{"compound": "(F + H)/Si(111) at coverages θ_F = 2/3 and θ_H = 1/3", "method": "VASP (PBE)", "remark": "counted from the hydrogen-terminated face", "induced surface stress Δσ_s [N/m]": -0.217}
{"compound": "C-face 3C-SiC(111) terminated with 2/3 ML NC and 1/3 ML P under +3% strain", "method": "Our DFT code (LDA)", "remark": "counted from the hydrogen-terminated face", "induced surface stress Δσ_s [N/m]": -5.12}
{"compound": "⅔ Cl + ⅓ H on Ge(111) at +1% strain", "method": "PBEsol", "remark": "counted from the hydrogen-terminated face", "induced surface stress Δσ_s [N/m]": -0.291}
{"compound": "Ge(111) surface with 2/3 ML CH3 and 1/3 ML H at a strain of +0.5%", "method": "PBEsol", "remark": "counted from the hydrogen-terminated face", "induced surface stress Δσ_s [N/m]": 0.0149}
{"compound": "⅓ CH3 + ⅓ H + ⅓ SH on Si(111) at +2% strain", "method": "Our DFT code (LDA)", "remark": "counted from the hydrogen-terminated face", "induced surface stress Δσ_s [N/m]": 0.192}
{"compound": "+2.6%-strained cubic SiC(111) with its carbon face fully functionalized by equal numbers of CCH groups, CN groups and H atoms", "method": "PBEsol", "remark": "counted from the hydrogen-terminated face", "induced surface stress Δσ_s [N/m]": -0.664}
{"compound": "Si(111) terminated with 1/3 ML each of CH3, F and H at −1.5% strain", "method": "PBEsol", "remark": "counted from the hydrogen-terminated face", "induced surface stress Δσ_s [N/m]": 0.0290}
{"compound": "CN grafted onto the C-polar (111) surface of 3C-SiC strained by +1%", "method": "VASP (PBE)", "remark": "counted from the hydrogen-terminated face", "induced surface stress Δσ_s [N/m]": -2.64}
{"compound": "Si(111) with mixed Br/Cl/NC termination (1/3 ML each) under +2% strain", "method": "PBEsol", "remark": "counted from the hydrogen-terminated face", "induced surface stress Δσ_s [N/m]": -0.183}
{"compound": "(111)-oriented silicon fully capped with SH and SiH3 groups in a 2:1 ratio", "method": "VASP (PBE)", "remark": "counted from the hydrogen-terminated face", "induced surface stress Δσ_s [N/m]": -0.669}
{"compound": "zinc-blende SiC(111) (C face, θ_H = ⅔ ML, θ_Cl = ⅓ ML) under an applied strain of −0.5%", "method": "PBEsol", "remark": "counted from the hydrogen-terminated face", "induced surface stress Δσ_s [N/m]": 0.0590}
{"compound": "CF3 on Ge(111) at −0.5% strain", "method": "Our DFT code (LDA)", "remark": "counted from the hydrogen-terminated face", "induced surface stress Δσ_s [N/m]": -2.64}
{"compound": "⅔ CN + ⅓ Cl on the Si face of 3C-SiC(111)", "method": "PBEsol", "remark": "counted from the hydrogen-terminated face", "induced surface stress Δσ_s [N/m]": -2.75}
{"compound": "⅔ H + ⅓ OH on diamond (111) at −3% strain", "method": "PBEsol", "remark": "counted from the hydrogen-terminated face", "induced surface stress Δσ_s [N/m]": -0.429}
{"compound": "⅔ H + ⅓ SH on the Si face of 3C-SiC(111)", "method": "Our DFT code (LDA)", "remark": "counted from the hydrogen-terminated face", "induced surface stress Δσ_s [N/m]": -0.180}
{"compound": "⅓ H + ⅓ OH + ⅓ SH on Si(111) at −2% strain", "method": "PBEsol", "remark": "counted from the hydrogen-terminated face", "induced surface stress Δσ_s [N/m]": 0.243}
{"compound": "⅓ As + ⅓ CN + ⅓ P on Ge(111)", "method": "PBEsol", "remark": "counted from the hydrogen-terminated face", "induced surface stress Δσ_s [N/m]": 2.57}
{"compound": "Si(111) with mixed H/I/OCH3 termination (1/3 ML each) under −1.5% strain", "method": "Our DFT code (LDA)", "remark": "counted from the hydrogen-terminated face", "induced surface stress Δσ_s [N/m]": -0.114}
{"compound": "⅓ Cl + ⅓ F + ⅓ H on diamond (111) at +2% strain", "method": "Our DFT code (LDA)", "remark": "counted from the hydrogen-terminated face", "induced surface stress Δσ_s [N/m]": -2.62}